crystal  space group  system  theory  remark  result  lab value
ordered CsNa0.5Li0.5Te0.5Se0.5  #24  -  DFT (r2SCAN)  -  calculated bandgap energy 2.72 eV  -
As4Se3  #166  at 1.5 gigapascals  r2SCAN+D3(BJ)  -  frequency of the lowest Γ-point optical mode (negative values denote imaginary frequencies) 31.30 1/cm  -
Fe-Ni-Cu compound FeNiCu2  #119  -  DFT-PBEsol  -  elastic stiffness coefficient c12 165.4 GPa; elastic stiffness coefficient c13 162.2 GPa; elastic stiffness coefficient c33 243.8 GPa; elastic stiffness coefficient c44 112.3 GPa; max. atomic spin moment m_s 2.758 Bohr magnetons; Poisson's ratio (Hill) 0.330  -
SrLuAgSe3 (strontium lutetium silver selenide)  #63  -  r2SCAN+D3(BJ)-ATM  -  cell volume per atom 24.7 Å³/atom  -
Ga5PSb4  I-4  -  DFT-PBEsol  -  cell volume per atom 26.6 Å³/atom  -
SnInBiSe (tin indium bismuth selenide)  #156  -  rev-vdW-DF2  -  cell volume per atom 33.6 Å³/atom  -
HfNi6Sn  P4/mmm  -  DFT (r2SCAN)  -  resistivity ρ at 300 K 18.4 μΩ-cm  -
Hf2GaC (hafnium gallium carbide)  #166  +1.5% axial strain along [11-20] at fixed cross-section  DFT-PBEsol  -  DOS within ~0.2 eV of E_F 0.283 states/eV per atom; ⟨v_F⟩ 6.271 10⁵ m/s; strain energy per atom 3.335 meV/atom; uniaxial stress (+ tensile, − compressive) 4.464 GPa  -
AlB3N4  #8  +1.6% axial strain along [100] at fixed cross-section  RS-DDH  -  calculated bandgap energy 4.30 eV  -
ordered LaAgZn0.5Hg0.5Ga2  #21  -  hybrid DFT (HSE06)  -  DOS within ~0.2 eV of E_F 0.301 states/eV per atom  -
VWO5 (vanadium tungsten oxide)  #38  keeping the RuWO5 lattice  DFT (r2SCAN)  without LO-TO splitting  highest Γ-point phonon frequency 809 1/cm  -
Ti-Ir-Al compound Ti2IrAl5  #21  -  rev-vdW-DF2  -  DOS within ~0.2 eV of E_F 0.514 states/eV per atom  -
PrInSe2 (praseodymium indium selenide)  #38  -  DFT-PBEsol  -  net spin moment 0.52 μ_B/atom  -
WMo8  I4/mmm  +2.4% biaxial strain in the (100) plane  DFT-PBEsol  -  DOS within ~0.2 eV of E_F 0.627 states/eV per atom; strain energy per atom 29.49 meV/atom; average of the two in-plane principal stresses (tension taken as positive) 12.35 GPa  -
SrPdH4 (strontium palladium hydride)  #71  -  DFT (LDA)  -  formation energy from the elements -0.53 eV atom⁻¹  -
B3 BeSe  -  +0.8% biaxial strain parallel to (110)  DFT (r2SCAN)  -  crystallographic density D_x 4.184 g/cm3; mean nearest-neighbour (NN) spacing 2.241 Å; shortest center-to-vertex distance in the Se coordination polyhedron 2.241 Å; d_max from Se to its first coordination shell 2.252 Å; strain component in the direction normal to (110) -0.358 %  unstrained BeSe (sphalerite, F-43m): density 4.315 g/cm³